First-principles data

ordered GaP0.5Sb0.5 in Cm, #8 by PBEsol => ΔEf -0.2 eV atom⁻¹
RuNi4Al5 in C2/m, #12 by SevenNet-l3i5 (machine-learned potential) => ΔEf -0.7 eV atom⁻¹
As2S3 (arsenic trisulfide) in C2/m, #12 by rev-vdW-DF2 => ΔEf -0.2 eV atom⁻¹ [measured: As2S3 (amorphous): formation enthalpy = -0.139 eV/atom (298.15 K)]
VSnS4 in C2/m, #12, isolated sheet, 1-layer by SevenNet-0 (machine-learned potential) (remark: doubtful: it includes the strain energy of another functional's geometry) => ΔEf -0.6 eV atom⁻¹
Y3PTe2 in P-3m1, #164 by SCAN+rVV10 (remark: doubtful: it includes the strain energy of another functional's geometry) => ΔEf -1.7 eV atom⁻¹
ZnHgSe2 in Cm by r2SCAN => ΔEf -0.5 eV atom⁻¹
Au3Cu in R-3m, #166 by LDA (remark: doubtful: it includes the strain energy of another functional's geometry) => ΔEf 0.0 eV atom⁻¹ [measured: Au3Cu (phase not stated): formation enthalpy = -16.1 kJ/mol (298 K)]
ordered Pd4Se0.5S0.5 in P-4, #81 by PET-MAD-S 1.6 (machine-learned potential) => ΔEf -0.2 eV atom⁻¹
Mo2Sb3 in C2/m, #12 by PET-MAD-S 1.6 (machine-learned potential) => ΔEf 0.0 eV atom⁻¹
Ru4Rh3 in P63/m by PET-OMat-S (machine-learned potential) => ΔEf 0.0 eV atom⁻¹
TlNO2 (thallium nitrite) in P3121, #152 by PBEsol => ΔEf -0.5 eV atom⁻¹ [measured: TlNO2 (cubic, Pm-3m): formation enthalpy = -142 kJ/mol (298 K)]
BaPdZn2 in Cmcm, #63 by LDA (remark: doubtful: it includes the strain energy of another functional's geometry) => ΔEf -0.4 eV atom⁻¹
ScNbO4 (scandium niobate) in I41/a, #88 by r2SCAN (remark: doubtful: it includes the strain energy of another functional's geometry) => ΔEf -3.4 eV atom⁻¹
SrLaBiZrO6 in R3, #146 by WC (remark: doubtful: it includes the strain energy of another functional's geometry) => ΔEf -2.8 eV atom⁻¹
La3Pt3InSn2 in Amm2 by r2SCAN+SOC => ΔEf -1.1 eV atom⁻¹
Pt3Cu2Al2 in R3m, #160 by WC (remark: doubtful: it includes the strain energy of another functional's geometry) => ΔEf -0.3 eV atom⁻¹